{"formula": "CF3C(O)CC(CF3)O(ads) → CF2C(O)CC(CF3)O(ads) + F(ads) on the Ir(211) surface", "xc": "r2SCAN+rVV10//rev-vdW-DF2", "remark": "not checked against measurements", "energy change of the surface reaction, each species adsorbed on its own [eV]": -0.38}
{"formula": "the reaction CH2CHC* → CHCHC* + H* on Ru(0001)", "xc": "RPBE//rev-vdW-DF2", "remark": "not checked against measurements", "energy change of the surface reaction, each species adsorbed on its own [eV]": -0.17}
{"formula": "bare Co(0001)", "case": "reaction BuPO3H2 → C4H10O3P* + H* (by C-H scission; BuPO3H2 = butylphosphonic acid), 1.47 nm² cell", "xc": "RPBE//r2SCAN+rVV10", "remark": "not checked against measurements", "E(adsorbed products) − E(separated reactants) [eV]": 0.96}
{"formula": "otherwise clean Si(001)-2×1, with one Ge atom just under the site", "case": "reaction SiH2* → SiH* + H* (decomposition of an adsorbed fragment; the group's H moves to a surface Si atom that is bonded to its site) bridging neighbouring atoms of two dimers in one row (Si and Si), 2.36 nm² cell", "xc": "rev-vdW-DF2//r2SCAN+rVV10", "remark": "not checked against measurements; a state with two lone dangling bonds may have a lower, spin-polarized form", "energy of the products relative to the reactants [eV]": 0.04}
{"formula": "the reaction N2H4* + O* → NH2NH* + OH* on Mo(110) precovered with 6.2 O per nm²", "case": "1.12 nm² cell", "xc": "optB88-vdW//rev-vdW-DF2", "remark": "not checked against measurements", "energy change of the surface reaction, each species adsorbed on its own [eV]": -0.50}
{"formula": "amorphous carbon-doped silicon oxide (SiCOH) with a methyl/Si molar ratio of one third (represented by Si30C10O55H30)", "case": "reaction Si-O + H2O → Si-OH + H-O of one molecule with one Si-O bond, attack on the Si of an SiO4 unit at one 1.62 Å bond chosen for a low saddle point, leaving O shared by 2 Si with a bridging angle of 122°", "xc": "rev-vdW-DF2 on r2SCAN+rVV10 geometries", "remark": "the same calculation in r2SCAN+rVV10 missed its lab check on reaction energies; the glass is a bond-switching model", "ΔE_rxn (vs. free molecule + empty glass, negative = favourable) [eV]": -0.18}
{"formula": "the reaction SiH4* + F* → SiH3* + HF* on Si-terminated Mo3Si(110)", "xc": "r2SCAN+rVV10//rev-vdW-DF2", "remark": "not checked against measurements", "energy change of the surface reaction, each species adsorbed on its own [eV]": 1.15}
{"formula": "surface reaction SiH3F(ads) → SiH2F(ads) + H(ads) on C49-TiSi2(021) with Si termination (lattice parameters a < c < b)", "xc": "RPBE//rev-vdW-DF2", "remark": "not checked against measurements", "energy change of the surface reaction, each species adsorbed on its own [eV]": -0.80}
{"formula": "methylated a-SiO2 (SiOCH model) with 2.8 Si-CH3 and 1.4 OH per nm²", "case": "reaction [C2H3O2]* + Ru(cymene)(chd) → [C2H3O2]Ru(cymene)* + chd (Ru(cymene)(chd) = (1,3-cyclohexadiene)(p-cymene)ruthenium) at a full inhibitor layer of acetic acid (bound by AcOH + OH* → C2H3O2* + H2O; 0.7 per nm²), 1.45 nm² periodic slab model", "xc": "ωB97M-V//r2SCAN+rVV10", "remark": "not checked against measurements; one patch of a glass that a learned potential made; the slab may have a lower form", "reaction energy between isolated reactants and isolated products [eV]": 2.03}
{"formula": "the reaction CH3C(CH2)CH2* → tmm* + H* on Si-terminated tetragonal MoSi2(112)", "case": "tmm: trimethylenemethane", "xc": "RPBE//rev-vdW-DF2", "remark": "not checked against measurements", "energy change of the surface reaction, each species adsorbed on its own [eV]": -0.27}
{"formula": "amorphous Al2O3 surface with an OH density of 7.2 nm⁻²", "case": "reaction OH* + phenol → OPh* + H2O, 1.11 nm² periodic slab model", "xc": "optB88-vdW//r2SCAN+rVV10", "remark": "not checked against measurements; one patch of a glass that a learned potential made; the slab has a lower form", "E(adsorbed products) − E(separated reactants) [eV]": -0.80}
{"formula": "the reaction Al(C2H5)* → Al* + C2H5* on Al/Sc-terminated Al3Sc(111) precovered with 13.8 Al per nm²", "case": "1.16 nm² cell", "xc": "rev-vdW-DF2", "remark": "this method puts whole depositions too far uphill", "energy change of the surface reaction, each species adsorbed on its own [eV]": 0.32}
{"formula": "OH/H2O-terminated AlN(0001) (3:1 ratio, all topmost Al sites occupied)", "case": "etch step *Al + *OH + HF(g) + NH3(g) → *Al-F + H2O(g) + NH3(g) (HF turning OH into H2O, with NH3 as the proton's relay), lateral cell size: 1.00 nm²", "xc": "HSE06-D3(BJ)//r2SCAN+rVV10", "remark": "not checked against measurements; other bonds change too; the polar slab has an unscreened field; the surface is metastable, as it has a lower form", "ΔE_rxn with reactants and products at infinite separation [eV]": -0.23, "energy change on forming the adsorbed products from the separated reactants [eV]": -1.51}
{"formula": "bare Cu(111)", "case": "reaction HexSH → SH* + C6H13* (HexSH = hexanethiol), 0.88 nm² cell", "xc": "RPBE//r2SCAN+rVV10", "remark": "not checked against measurements", "E(adsorbed products) − E(separated reactants) [eV]": 0.80}
{"formula": "Al(CH3CH(CH2)CH3)2Cl* decomposition to Al(CH3CH(CH2)CH3)Cl* and CH3CH(CH2)CH3* on the Al-terminated (110) surface of Al3Ti", "xc": "optB88-vdW//rev-vdW-DF2", "remark": "this method puts whole depositions too far uphill", "energy change of the surface reaction, each species adsorbed on its own [eV]": -0.17}
{"formula": "Al(C2H5)F2* → Al(C2H5)F* + F* on Al/Ni-terminated NiAl(110)", "xc": "optB88-vdW//rev-vdW-DF2", "remark": "this method puts whole depositions too far uphill", "energy change of the surface reaction, each species adsorbed on its own [eV]": 0.72}